First-principles data

1. Ge2SbGaTe5 (space group P3m1), neutral Ge-on-Ga antisite, 36 atoms per supercell: vdW-DF-cx DOS near EF (about ±0.4 eV) 0.334 states/eV per atom
2. Ge2N2O (space group Cmc2_1), (010)-oriented surface, 5.8 Å thick film: PBE theoretical min. direct gap 1.503 eV